Formula; Space group; Functional; Direct absorption onset at α = 1 μm⁻¹ [eV]; Computed optical absorption onset relative to E_g [eV]; Direct absorption onset at α = 10 μm⁻¹ [eV]; Direct contribution to the absorption coefficient at 589 nm [per μm]; Ideal solar cell efficiency for a 0.5 μm thick absorber with direct absorption only [%]
VP4O12; C2/m, no. 12; r2SCAN+U shifted to the HSE06 gap; 3.33; 0.37; 3.41; 0.00; 2.4